Computed values

tetragonal Au4SnSb (P4/mmm) was studied in r2SCAN meta-GGA, where its N(E) within ~0.2 eV of EF equals 0.299 states/eV per atom.
Within HSE06 hybrid DFT, monoclinic K2CaCl4 (C2/m) is found to have a volume per atom of 30 A^3/atom.
Within r2SCAN meta-GGA, L11 PtCu (R-3m) (under biaxial strain of +1.5% in the (11-20) plane) is found to have a N(E) within ~0.2 eV of EF of 0.399 states/eV per atom, an avg. Fermi velocity vF of 8.004 10⁵ m/s, a ΔE vs. the undeformed cell of 7.101 meV/atom and a mean in-plane stress σ∥ (positive = tensile) of 5.419 GPa.
Within TM, orthorhombic BaTl2Te4 (Cccm) is found to have a formation energy per atom of -0.6 eV atom⁻¹.
Within SOGGA, tetragonal HfTi2InC (P4/mmm) is found to have a min. optical phonon freq. at Γ (imag. as negative) of 121.8 cm^-1.
monoclinic ordered Ge0.5Sn0.5Te0.5Se0.5 (Cm) was studied in r2SCAN meta-GGA (remark: doubtful: it includes the strain energy of another functional's geometry), where its formation energy per atom equals -0.2 eV atom⁻¹.
Within r2SCAN meta-GGA, Mg3Zn5S7Se (P3m1) (remark: without LO-TO splitting) is found to have an ω_max(Γ) of 421 cm^-1.
BaSr2CaS4 (Cmmm) was studied in vdW-DF-C09 (remark: doubtful), where its electron band mass equals 0.40 m_0.